DFT results

compound & space group & system & functional & remark & result \\
\hline
alpha-quartz SiO2 & P3221 & N on O's site next to interstitial Cu, in its lowest form at each charge & r2SCAN & not checked against measurements & charge-state +1 relaxation volume, Fermi level pinned to the valence band edge 13.6 Å3; relaxation volume of the defect with charge +1, electron chemical potential at the CBM 28.5 Å3 \\
a-GaZnO (Ga:Zn = 5:1) & - & O atom (neighbours Ga at 1.78 Å (which has 4 O), Ga at 1.82 Å (4 O); 2.51 Å from the defect) at an O vacancy holding two H (charge +1; as unbonded H and H on metal; the missing O was bonded to 3 Ga; nearest metals Ga at 1.7 Å, Ga at 2.1 Å, Ga at 2.5 Å, Ga at 3.0 Å and Ga at 3.4 Å) & HSE06 on r2SCAN geometries & a learned potential made the glass; this form is never the stable one in HSE06 & ¹⁷O Fermi contact term -8.2 MHz; principal value of A(¹⁷O) with the smallest magnitude 4.1 MHz; ¹⁷O hyperfine tensor eigenvalue of second-largest magnitude 4.6 MHz; largest-magnitude ¹⁷O A-tensor principal component -33.2 MHz \\
Hf0.5Zr0.5O2 (polar orthorhombic Pca2₁) doped with Mg on 3.12% of the cation sublattice and charge-balanced by vacancies on 1.56% of O sites & - & (001) film with ε_xx = ε_yy = 0% in the film plane, one Zr16Hf15MgO63 SQS supercell, homogeneous reversal, former spacer layers carrying the polarization afterwards and former polar layers acting as spacers & LDA & not checked against measurements & energy barrier to polarisation reversal, ΔE_b 52.4 meV per formula unit; energy of the polarization-reversed state with respect to the starting state, for a fixed dopant arrangement 20.0 meV per formula unit; c-axis spontaneous polarization, half the polarization change on switching 52.7 μC/cm2 \\
amorphous In-Ga-Zn oxide (In:Ga:Zn = 2:1:1) & - & In atom (neighbours O at 2.07, 2.10, 2.15, 2.19 and 2.40 Å; nearest metal Zn at 3.31 Å; 3.0 Å from the defect) at interstitial H (charge +1; as a hydroxyl; nearest metals Zn at 2.3 Å, Zn at 2.3 Å, In at 2.6 Å, Ga at 2.8 Å and In at 3.0 Å) & r2SCAN & such values missed their lab check, which had only other elements; a learned potential made the glass & ¹¹⁵In quadrupole coupling C_Q (eQV_zz/h) 365 MHz; quadrupolar asymmetry parameter η_Q 0.83 \\
an adlayer of NH2 on Ir(111) & - & 1.03 nm² cell & r2SCAN+rVV10//rev-vdW-DF2 & - & average formation energy per adsorbate with respect to NH3 and H2 gases, 1.0 adsorbates/nm² -0.61 eV; average formation energy per adsorbate with respect to NH3 and H2 gases, 3.9 adsorbates/nm² -0.46 eV; average formation energy per adsorbate with respect to NH3 and H2 gases, 5.8 adsorbates/nm² -0.37 eV; average formation energy per adsorbate with respect to NH3 and H2 gases, 7.8 adsorbates/nm² -0.31 eV; average formation energy per adsorbate with respect to NH3 and H2 gases, 9.7 adsorbates/nm² -0.19 eV; average formation energy per adsorbate with respect to NH3 and H2 gases, 11.6 adsorbates/nm² -0.15 eV \\
hydroxylated α-Al2O3(0001), with 15.3 bridging OH per nm² & - & reaction O-H* + Zr(NEtMe)4 → O-Zr(NEtMe)3* + HNEtMe (first ligand exchange), 1.37 nm² cell & rev-vdW-DF2//r2SCAN+rVV10 & r2SCAN+rVV10 missed its lab check on barriers & forward reaction barrier from the adsorbed state 0.41 eV; apparent barrier referenced to separated reactants -0.72 eV; reverse barrier from the adsorbed products 0.01 eV \\
aqueous conversion of [Ce(H2PO4)(OH)(H2O)6]²⁺ (square antiprismatic, singlet, ligand bound by 1 phosphoryl O, protonated at phosphoryl O ×2) to [Ce(H2PO4)(OH)(H2O)6]²⁺ (dodecahedral, singlet, ligand bound by 1 phosphoryl O, protonated at phosphoryl O ×2) & - & ligand, in any protonation state: phosphate & ωB97M-V/SMD//B3LYP-D4 with 12 explicit outer waters and a learned potential's vibrations & not checked against measurements; unsure by about 10 kJ/mol & standard ΔG at 25 °C 46.0 kJ/mol \\
bare rutile-phase SnO2 (110) substrate & - & surface Sn atom (bonded to 5 O, and to Cl of the adsorbate; 1.5 Å below the adsorbate-free surface's top heavy atom; one of 2 alike) beside the adsorbed product of the step HfCl4 → HfCl3* + Cl*, adsorbed at a surface density of 0.78 × 10¹⁴ per cm² & PBEsol ΔSCF on r2SCAN+rVV10 geometries & its lab check passed, but had no case like this; its calibration, in a metal, may not carry over; the product may have lower forms & E_B(Sn 3d5/2) (adsorbate-free surface E_vac = 0, calibrated to one experimental line) 493.08 eV \\
As dangling bond (back-bonded to two Ga) near the Al2O3/As-terminated GaAs(001) interface & - & 0.7 Å into the GaAs from interface 1, the upper As-terminated (001) face of GaAs against Al2O3, total charge 0, reaction: among the atoms of As• + HF, a step that breaks As-As, O-Al and F-H and forms As-H, As-As and Al-F & r2SCAN & one path at one site in one model; may include a change elsewhere in the stack; not checked against measurements & ΔE(∞), reactants and products each at infinite separation 0.00 eV \\
antipolar orthorhombic Hf0.5Zr0.5O2 (Pbca) with 9.38% N substitution on the anion sublattice and 4.69% compensating vacancies on the O sublattice & - & zero pressure, one Hf16Zr16O55N6 SQS & HSE06 on r2SCAN+rVV10 geometries & not checked against measurements; a more distorted form of the stress-free polar phase is lower & energy of the highest filled state with respect to the polar Pca2_1 phase's, with the anions as the alignment reference -0.16 eV; CBM position referenced to the CBM of the polar Pca21 phase, using anion alignment -0.06 eV \\
β-Si3N4 & - & Sb substituting for Si, q = +1, w/o free-carrier scattering, directional avg. & PBEsol (partly with r2SCAN force constants) + T-matrix and Boltzmann transport & the same calculation in r2SCAN missed its lab check on dopants that give free carriers; the defect's scattering is probably a little low; may not be converged in the phonon mesh; this method makes the pure crystal's conductivity far too high & phononic thermal conductivity at 300 K with 1 × 10¹⁷ defects per cubic centimeter 162 W m-1 K-1; lattice thermal conductivity at 300 K for a defect concentration of 1 × 10¹⁸ cm⁻³ 156 W m-1 K-1; κ_lat(300 K) at a defect concentration of 1×10¹⁹ cm⁻³ 123 W m-1 K-1; κ_L at 300 K with 1 × 10²⁰ defects/cm³ 59.8 W m-1 K-1 \\
*MoO(C6H6) → *Mo(C6H6) + *O on Mo(110) predosed with oxygen to 10.7 atoms nm⁻² & - & supercell area of 1.12 nm² & r2SCAN+rVV10//rev-vdW-DF2 & the same calculation in rev-vdW-DF2 missed its lab check on clean surfaces' barriers; the layer has a lower arrangement that the search missed; the barrier may be far too high, as the path may not begin at the reactant's lowest pose; the layer rearranges into a higher form than its reference, and a lower one may exist; only an estimate, as no saddle converged; it binds differently on the clean surface & transition-state energy relative to that on the clean surface, both referenced to the gas phase 2.10 eV \\